- MoSi2 in I4/mmm, cleavage through a sheet of Re on Mo sites in the (001) plane, C11b structure, 2.44 Re per nm² or 1 per 4 primitive cells of the plane, neutral cell, cut between atomic planes 1.33 Å apart, with Si outermost on both sides: RPBE on rescaled r²SCAN geometries (remark: not checked against measurements) relaxed ΔW_sep per Re atom (bulk-to-surface E_seg, negative if embrittling) -0.18 eV, relative change in relaxed W_sep vs. the pure crystal -1.6 %, energy per unit cross-sectional area to cleave into two relaxed surfaces 4.28 J/m^2
- CoSi2 in Fm-3m, cleavage through a sheet of Re on Co sites in the (111) plane, fluorite-type structure, 2.05 Re per nm² or 1 per 4 primitive cells of the plane, neutral cell, cut between atomic planes 1.53 Å apart, with Si outermost on both sides: r2SCAN meta-GGA (remark: not checked against measurements) relaxed ΔW_sep per Re atom (bulk-to-surface E_seg, negative if embrittling) -0.69 eV, relative change in relaxed W_sep vs. the pure crystal -6.7 %, energy per unit cross-sectional area to cleave into two relaxed surfaces 3.13 J/m^2